formula & symmetry & system & theory & Ru solution enthalpy [eV] & Ru solution enthalpy at saturation [eV] & volume change per Ru solute atom [Å^3] \\
\hline
NbGe & P213 & Ru as a dilute alloying solute & r2SCAN & -0.31 & 0.40 & -6.1 \\
AlB2-type TiB2 & P6/mmm & dilute Ru solute & r2SCAN & 0.67 & 1.61 & -0.2 \\
Ti4CN3 & Pm-3m & Ru as a dilute alloying solute & LDA & 2.64 & 2.64 & 0.2 \\
W7Mo & Im-3m & dilute Ru solute & r2SCAN & 0.84 & 0.91 & -2.0 \\
HfZr5N5 & C2/m & Ru as a dilute alloying solute & r2SCAN & 2.44 & 3.86 & -6.3 \\
TaV2C2 & R-3m & Ru as a dilute alloying solute & r2SCAN & 1.09 & 1.56 & 0.3 \\
Nb3C & Pmmn & Ru as a dilute alloying solute & r2SCAN & 0.61 & 1.78 & -5.2 \\
Zr2GeN & P63/mmc & Ru as a dilute alloying solute & r2SCAN & 0.35 & 1.17 & -0.1 \\
Hf3SiC & Cmcm & Ru as a dilute alloying solute & PBEsol & 0.38 & 1.45 & 1.5 \\
Ta2Nb3C4 & C2/m & Ru as a dilute alloying solute & r2SCAN & 1.39 & 1.63 & -1.9 \\
Ta2GaN & P63/mmc & Ru as a dilute alloying solute & r2SCAN & 0.63 & 1.89 & 1.5 \\